Relaxed structures from a DFT study of Mn on Al's site at the As core of the 90° Shockley partial in AlAs (F-43m)

They can include metastable forms and reference structures, such as a clean host or a free molecule. Learned potentials proposed many of the starting structures, and made any amorphous part.

The defect in the dipole's cell (Al287As288Mn, net moment 6 μB), relaxed in r2SCAN:
576
Lattice="19.6482 -19.728 0.0167 22.0094 19.728 -0.0284 0 0 16.0645" pbc="T T T"
Al 22.729 -16.023 0.013
As 22.633 -13.562 0.008
As 10.992 -10.257 0.018
Al 20.302 -9.45 0.004
As 20.339 -6.987 0.002
As 27.23 -7.001 0.003
Al 22.659 -6.16 0.001
Al 29.54 -6.209 0.024
Al 8.609 -6.129 0.016
As 29.609 -3.752 0.025
As 36.269 -3.792 -0.002
As 8.516 -3.671 0.018
Al 3.812 -2.865 0.011
Al 18.212 -2.87 -0.003
Al 1.101 0.416 0.016
Al 7.926 0.404 0.044
As 35.483 2.843 0.007
As 21.204 2.875 -0.005
Al 23.538 3.71 -0.004
Al 16.695 3.764 0
As 30.655 6.133 0.024
As 16.759 6.202 0.008
As 23.642 6.17 -0.001
Al 19.057 7.006 0.002
Al 25.976 6.982 0.007
Al 32.993 6.98 0
As 12.155 9.428 -0.007
As 26.003 9.449 0
As 19.07 9.456 0.007
Al 14.456 10.23 0.033
Al 21.371 10.284 -0.003
Al 28.33 10.277 0.011
As 21.324 12.743 -0.007
As 28.299 12.744 -0.007
Al 16.716 13.491 -0.001
Al 23.632 13.567 -0.011
As 23.512 16.026 -0.023
Al 18.876 16.834 -0.022
As 3.44 -0.418 0.076
Al 30.673 3.648 0.109
As 14.424 12.674 0.082
Al 31.922 -2.968 0.233
Al 13.975 0.621 0.253
As 32.436 -0.57 0.747
Al 11.651 0.613 1.354
As 34.76 -0.612 1.73
As 12.259 -3.578 1.856
As 28.859 -0.535 1.945
Al 24.379 0.422 1.937
As 10.971 2.935 1.922
As 16.979 -16.843 2.011
Al 19.29 -16.017 2.018
As 19.175 -13.559 2.015
As 26.066 -13.526 1.992
Al 14.493 -12.742 2.016
Al 21.484 -12.739 2.014
As 14.486 -10.263 2.011
As 21.449 -10.28 2.01
As 28.337 -10.273 1.998
Al 23.754 -9.453 2.011
Al 30.651 -9.514 2.011
Al 9.83 -9.401 2.032
Al 16.82 -9.442 2.014
As 30.641 -7.084 2.02
As 16.86 -6.973 2.017
As 23.78 -6.999 2.008
As 9.842 -6.906 2.02
Al 19.197 -6.16 2.013
Al 26.089 -6.195 2.007
Al 12.191 -6.065 1.951
As 5.031 -3.671 2.026
As 19.33 -3.697 2.015
As 26.173 -3.743 2
Al 35.128 -3.034 2.019
Al 21.671 -2.86 2.003
Al 28.472 -2.94 2.013
Al 14.7 -2.82 1.98
As 22.022 -0.411 1.984
Al 17.551 0.412 2.024
Al 39.318 0.431 1.973
As 4.227 2.868 1.999
As 17.775 2.871 2.005
As 24.706 2.873 1.992
Al 34.2 3.636 2.011
Al 20.08 3.707 2.007
Al 27.086 3.666 2.003
Al 6.486 3.756 1.963
Al 13.234 3.805 1.966
As 27.151 6.142 2.009
As 34.176 6.126 1.997
As 13.299 6.237 2.005
As 20.184 6.165 2.009
Al 8.711 7.019 1.956
Al 15.608 6.995 2.012
Al 22.496 6.999 2.008
Al 29.498 6.959 2.047
As 15.614 9.435 2.032
As 29.517 9.449 2.019
As 22.526 9.461 2.007
Al 17.91 10.259 2.015
Al 24.844 10.287 2.007
As 17.867 12.71 2.017
As 24.812 12.753 2
Al 20.156 13.551 2.002
Al 27.132 13.592 2.003
As 20.036 16.01 1.987
Al 22.323 16.851 1.983
As 21.995 19.306 1.991
Al 32.924 -6.275 2.129
Al 7.355 -2.796 2.059
As 15.278 -0.425 2.05
Al 4.645 0.423 2.059
As 31.843 2.842 2.113
As 7.027 -0.347 2.185
As 32.863 -3.842 2.284
Mn 31.083 0.472 2.594
As 11.802 -0.394 3.663
Al 11.197 -2.767 3.922
As 38.104 -0.42 3.919
Al 27.725 0.381 3.876
Al 35.709 0.416 3.862
Al 9.857 3.8 3.938
As 20.448 -16.853 4.024
Al 22.746 -16.025 4.028
As 15.682 -13.565 4.019
As 22.631 -13.57 4.022
Al 18.006 -12.742 4.021
Al 24.927 -12.742 4.015
As 10.993 -10.27 4.034
As 17.981 -10.278 4.019
As 24.884 -10.293 4.016
Al 20.302 -9.457 4.019
Al 27.186 -9.494 4.01
Al 13.318 -9.403 4.012
As 27.181 -7.059 4.017
As 20.341 -6.996 4.016
As 13.339 -6.912 3.99
Al 29.496 -6.332 4.028
Al 22.657 -6.164 4.015
Al 15.699 -6.129 4.022
Al 8.684 -6.013 4.031
As 29.469 -3.921 4.013
As 36.277 -3.769 4.044
As 15.803 -3.66 4.028
As 22.78 -3.705 4.011
As 8.716 -3.495 4.035
Al 3.796 -2.872 4.024
Al 18.188 -2.858 4.02
Al 25.1 -2.879 4.005
As 3.465 -0.418 4.033
As 25.399 -0.426 3.981
Al 1.135 0.422 4.005
Al 14.089 0.402 4.004
Al 20.926 0.422 4.024
As 28.245 2.817 4.023
As 14.329 2.869 3.957
As 21.213 2.875 4.012
As 35.453 2.866 3.996
As 7.565 3.01 3.997
Al 16.628 3.694 3.998
Al 23.55 3.706 4.002
Al 37.79 3.698 3.984
As 16.726 6.15 4.017
As 9.857 6.239 3.958
As 23.655 6.172 4.01
Al 12.154 7.026 4.002
Al 19.031 6.976 4.013
Al 25.989 6.994 4.011
Al 32.994 6.964 4.011
As 19.057 9.431 4.018
As 12.15 9.458 4.017
As 26.027 9.47 4.011
Al 14.464 10.216 4.044
Al 21.359 10.27 4.014
Al 28.357 10.318 4.018
As 21.317 12.731 4.008
As 28.361 12.808 4.006
Al 16.718 13.505 4.032
Al 23.623 13.559 4.005
As 23.501 16.018 3.993
Al 18.872 16.856 3.984
As 18.582 -0.415 4.069
Al 30.67 3.614 4.103
As 30.654 6.11 4.08
As 14.445 12.648 4.087
Al 31.669 -3.019 4.309
Al 8.049 0.613 4.271
As 31.126 -0.647 4.916
Al 10.384 0.629 5.348
As 28.818 -0.636 5.819
As 34.786 -0.481 5.917
Al 39.297 0.419 5.93
As 10.973 2.954 5.926
Al 13.251 3.748 5.948
As 16.961 -16.852 6.021
Al 19.28 -16.027 6.029
As 19.167 -13.567 6.032
As 26.066 -13.523 6.039
Al 14.512 -12.727 6.027
Al 21.479 -12.747 6.031
As 14.492 -10.254 6.016
As 21.442 -10.288 6.029
As 28.339 -10.275 6.019
Al 23.748 -9.461 6.022
Al 30.648 -9.499 6.045
Al 9.829 -9.407 6.04
Al 16.825 -9.444 6.025
As 16.867 -6.979 6.019
As 23.768 -7.01 6.026
As 9.841 -6.911 6.036
Al 19.202 -6.165 6.024
Al 26.078 -6.22 6.026
Al 12.188 -6.075 6.018
As 26.138 -3.773 6.027
As 5.014 -3.698 6.024
As 19.336 -3.705 6.019
As 12.248 -3.584 6.015
Al 28.446 -3.051 6.017
Al 21.676 -2.867 6.022
Al 35.116 -2.943 6.034
Al 7.328 -2.817 6.026
As 22.028 -0.42 6.03
Al 24.353 0.435 6.004
As 4.226 2.875 6.028
As 17.739 2.867 6.016
As 24.69 2.883 6.017
Al 20.065 3.696 6.015
Al 27.056 3.688 6.003
Al 34.275 3.689 6.042
Al 6.492 3.76 6.028
As 13.292 6.191 5.998
As 20.174 6.157 6.021
As 27.14 6.158 6.025
As 34.198 6.159 6.02
Al 8.715 7.013 5.979
Al 15.597 6.979 6.023
Al 22.491 6.988 6.016
As 15.61 9.422 6.05
As 22.521 9.451 6.02
As 29.511 9.465 6.034
Al 17.91 10.241 6.026
Al 24.84 10.275 6.018
As 17.876 12.69 6.027
As 24.804 12.739 6.011
Al 20.158 13.555 6.014
Al 27.124 13.572 6.008
As 20.037 16.017 5.994
Al 22.326 16.857 5.998
As 22.006 19.315 5.974
As 30.641 -7.066 6.055
Al 32.946 -6.306 6.114
Al 14.659 -2.826 6.055
As 6.801 -0.409 6.132
As 15.001 -0.372 6.139
Al 4.508 0.417 6.079
Al 17.4 0.422 6.057
Al 29.481 6.982 6.058
As 32.91 -3.876 6.202
As 31.949 2.828 6.166
Al 32.566 0.436 6.52
As 10.357 -0.385 7.69
Al 10.863 -2.808 7.943
Al 27.921 0.407 7.927
Al 35.952 0.39 7.876
Al 9.879 3.788 7.937
As 20.439 -16.854 8.039
Al 22.736 -16.022 8.045
As 15.68 -13.56 8.039
As 22.635 -13.562 8.039
Al 18.005 -12.737 8.041
Al 24.921 -12.698 8.032
As 17.977 -10.272 8.038
As 24.898 -10.25 8.033
Al 20.3 -9.454 8.037
Al 27.209 -9.453 8.027
Al 13.323 -9.437 8.03
As 13.365 -6.96 8.007
As 20.338 -6.99 8.037
As 27.23 -7.001 8.035
Al 15.715 -6.159 8.031
Al 22.658 -6.163 8.036
Al 8.618 -6.121 8.046
As 36.275 -3.796 8.023
As 8.533 -3.655 8.047
As 15.846 -3.696 8.027
As 22.785 -3.7 8.035
Al 3.817 -2.863 8.042
Al 18.21 -2.877 8.031
Al 25.109 -2.867 8.029
As 18.564 -0.43 8.026
As 25.537 -0.42 7.965
As 38.262 -0.435 7.97
Al 1.106 0.418 8.042
Al 20.894 0.423 8.016
As 35.476 2.828 8.036
As 7.636 2.89 8.016
As 21.197 2.874 8.025
As 28.244 2.851 8.006
As 14.352 3.029 8.013
Al 16.678 3.747 8.027
Al 23.536 3.711 8.022
Al 37.798 3.703 8.014
As 9.857 6.222 7.985
As 16.742 6.188 8.036
As 23.639 6.171 8.03
Al 12.163 6.992 8.009
Al 19.047 6.996 8.031
Al 25.974 6.983 8.033
Al 32.989 6.965 8.03
As 12.158 9.425 8.023
As 19.064 9.448 8.037
As 26.004 9.451 8.031
Al 21.367 10.28 8.028
Al 28.331 10.282 8.042
As 21.324 12.74 8.023
As 28.305 12.752 8.026
Al 16.72 13.485 8.03
Al 23.632 13.565 8.02
As 23.516 16.026 8.007
Al 18.881 16.829 8.007
As 10.988 -10.27 8.052
Al 29.542 -6.214 8.057
As 29.607 -3.751 8.054
As 3.449 -0.416 8.104
Al 7.992 0.431 8.087
Al 30.641 3.627 8.118
As 30.651 6.114 8.067
Al 14.461 10.217 8.063
As 14.433 12.658 8.111
Al 14.074 0.632 8.191
Al 31.927 -3.016 8.26
As 32.492 -0.614 8.804
Al 11.526 0.64 9.562
As 34.794 -0.62 9.791
As 12.25 -3.598 9.902
As 16.982 -16.844 10.041
Al 19.293 -16.016 10.047
As 19.176 -13.558 10.046
As 26.066 -13.521 10.024
Al 14.477 -12.768 10.049
Al 21.486 -12.737 10.046
As 14.475 -10.283 10.044
As 21.453 -10.278 10.042
As 28.339 -10.274 10.031
Al 16.811 -9.454 10.048
Al 30.654 -9.521 10.044
Al 23.759 -9.448 10.043
As 23.79 -6.992 10.041
Al 19.194 -6.166 10.046
Al 26.1 -6.184 10.04
Al 12.188 -6.086 9.988
As 26.196 -3.723 10.035
Al 21.668 -2.863 10.038
Al 14.679 -2.849 10.013
As 28.847 -0.477 9.983
As 22.008 -0.412 10.022
Al 17.503 0.421 10.042
Al 24.363 0.427 9.973
Al 39.324 0.43 9.994
As 4.234 2.871 10.032
As 17.755 2.873 10.037
As 24.695 2.876 10.025
As 10.964 2.978 9.966
Al 34.197 3.578 10.048
Al 20.072 3.706 10.035
Al 27.069 3.675 10.034
Al 6.49 3.764 10.002
Al 13.241 3.817 10.036
As 27.143 6.147 10.04
As 34.149 6.079 10.031
As 13.296 6.241 10.04
As 20.176 6.163 10.04
Al 8.712 7.018 9.993
Al 22.491 6.998 10.038
As 22.523 9.461 10.038
Al 17.911 10.254 10.048
Al 24.843 10.286 10.038
As 17.869 12.706 10.048
As 24.813 12.754 10.031
Al 20.158 13.547 10.033
Al 27.133 13.596 10.035
As 20.039 16.006 10.017
Al 22.326 16.848 10.013
As 21.996 19.303 10.012
Al 9.826 -9.408 10.064
As 30.644 -7.09 10.051
As 16.855 -6.982 10.051
As 9.837 -6.912 10.054
As 5.037 -3.666 10.057
As 19.326 -3.701 10.05
Al 35.151 -3.052 10.054
Al 28.506 -2.935 10.053
Al 7.362 -2.791 10.089
As 15.181 -0.422 10.088
Al 4.657 0.427 10.083
Al 15.61 6.99 10.05
Al 29.49 6.957 10.078
As 15.615 9.43 10.067
As 29.513 9.446 10.051
Al 32.935 -6.306 10.159
As 7.053 -0.338 10.206
As 31.764 2.781 10.181
As 32.89 -3.873 10.301
Al 31.079 0.407 10.522
As 11.813 -0.414 11.776
As 38.13 -0.423 11.949
Al 27.708 0.409 11.944
Al 35.752 0.417 11.916
Al 24.927 -12.739 12.049
As 24.886 -10.289 12.049
Al 27.188 -9.491 12.043
Al 13.316 -9.411 12.046
As 27.186 -7.054 12.049
As 20.344 -6.995 12.048
As 13.337 -6.918 12.028
Al 22.661 -6.163 12.047
As 29.491 -3.921 12.046
As 22.786 -3.704 12.042
Al 25.108 -2.878 12.04
Al 11.183 -2.798 11.97
As 3.456 -0.419 12.045
As 25.398 -0.423 12.01
Al 1.13 0.422 12.026
Al 20.892 0.423 12.047
As 14.331 2.879 12.014
As 21.205 2.875 12.041
As 35.458 2.859 12.035
As 7.561 3.016 12.037
Al 16.634 3.698 12.048
Al 23.543 3.708 12.036
Al 37.797 3.698 12.014
Al 9.851 3.802 12.02
As 9.858 6.239 11.996
As 23.649 6.173 12.042
Al 12.156 7.024 12.048
Al 19.032 6.976 12.05
Al 25.983 6.994 12.048
Al 32.992 6.956 12.048
As 26.024 9.47 12.044
Al 21.359 10.27 12.047
Al 28.353 10.319 12.05
As 21.317 12.73 12.042
As 28.357 12.808 12.038
Al 23.623 13.557 12.037
As 23.5 16.016 12.024
Al 18.881 16.85 12.017
As 20.448 -16.852 12.053
Al 22.746 -16.023 12.059
As 15.68 -13.567 12.052
As 22.632 -13.568 12.053
Al 18.006 -12.742 12.052
As 10.991 -10.277 12.064
As 17.981 -10.278 12.051
Al 20.303 -9.457 12.05
Al 29.502 -6.337 12.059
Al 15.695 -6.128 12.054
Al 8.68 -6.017 12.067
As 36.285 -3.775 12.084
As 15.794 -3.654 12.063
As 8.706 -3.497 12.073
Al 3.794 -2.872 12.056
Al 18.18 -2.859 12.051
As 18.533 -0.41 12.09
Al 14.091 0.42 12.109
As 28.218 2.836 12.067
As 30.649 6.109 12.109
As 16.726 6.152 12.057
As 19.056 9.431 12.052
As 12.152 9.455 12.051
Al 14.467 10.211 12.082
As 14.449 12.643 12.126
Al 16.723 13.499 12.066
Al 30.633 3.622 12.185
Al 31.703 -3.044 12.307
Al 8.038 0.618 12.314
As 31.187 -0.626 12.84
Al 10.349 0.615 13.441
As 28.877 -0.62 13.828
As 34.819 -0.478 13.947
As 14.493 -10.253 14.05
As 16.867 -6.976 14.049
As 19.334 -3.702 14.047
Al 28.471 -3.041 14.049
Al 21.674 -2.865 14.05
As 22.017 -0.416 14.045
Al 24.344 0.438 14.033
Al 39.308 0.421 13.968
As 10.986 2.94 13.982
Al 13.269 3.743 14.031
Al 20.069 3.697 14.049
As 13.293 6.189 14.039
Al 8.712 7.013 14.018
As 24.801 12.737 14.044
Al 20.159 13.555 14.048
Al 27.119 13.569 14.042
As 20.038 16.017 14.031
Al 22.327 16.856 14.031
As 22.015 19.316 14.004
As 16.964 -16.852 14.052
Al 19.281 -16.026 14.059
As 19.169 -13.565 14.062
As 26.063 -13.523 14.072
Al 14.514 -12.726 14.062
Al 21.481 -12.745 14.062
As 21.445 -10.285 14.06
As 28.339 -10.274 14.052
Al 23.751 -9.458 14.055
Al 30.648 -9.499 14.078
Al 9.829 -9.405 14.071
Al 16.826 -9.441 14.056
As 30.642 -7.066 14.087
As 23.775 -7.004 14.057
As 9.839 -6.91 14.069
Al 32.943 -6.292 14.145
Al 19.203 -6.162 14.053
Al 26.085 -6.212 14.06
Al 12.187 -6.07 14.055
As 26.157 -3.762 14.057
As 5.006 -3.702 14.056
As 12.247 -3.578 14.06
Al 35.119 -2.941 14.071
Al 7.316 -2.811 14.067
Al 14.659 -2.8 14.094
As 6.748 -0.411 14.141
Al 4.473 0.414 14.098
Al 17.378 0.421 14.107
As 4.216 2.875 14.059
As 17.751 2.866 14.055
As 24.684 2.885 14.05
Al 27.05 3.691 14.065
Al 34.276 3.691 14.08
Al 6.483 3.759 14.071
As 20.177 6.158 14.055
As 27.138 6.16 14.061
As 34.199 6.161 14.054
Al 15.598 6.981 14.067
Al 22.492 6.989 14.052
Al 29.478 6.99 14.092
As 15.61 9.425 14.089
As 22.521 9.451 14.053
As 29.509 9.47 14.062
Al 17.911 10.242 14.062
Al 24.84 10.274 14.052
As 17.877 12.69 14.064
As 32.903 -3.859 14.237
As 14.995 -0.353 14.228
As 31.95 2.827 14.197
Al 32.602 0.436 14.535
As 10.217 -0.409 15.721
Al 35.959 0.402 15.919
As 13.368 -6.952 16.039
Al 10.832 -2.792 15.972
As 25.544 -0.419 15.978
As 38.269 -0.43 16.004
Al 20.903 0.424 16.044
Al 27.946 0.395 15.993
As 28.269 2.845 16.044
As 7.628 2.878 16.046
Al 37.801 3.709 16.044
Al 9.878 3.775 15.992
As 9.855 6.215 16.017
Al 12.16 6.993 16.047
As 20.433 -16.855 16.073
As 15.687 -13.554 16.072
Al 18.01 -12.733 16.072
Al 24.92 -12.699 16.066
As 17.981 -10.268 16.069
As 24.897 -10.251 16.065
Al 27.207 -9.452 16.059
Al 13.327 -9.427 16.062
Al 15.718 -6.15 16.061
As 15.851 -3.692 16.056
As 22.785 -3.697 16.06
Al 25.11 -2.864 16.058
As 18.584 -0.428 16.053
As 14.411 3.017 16.052
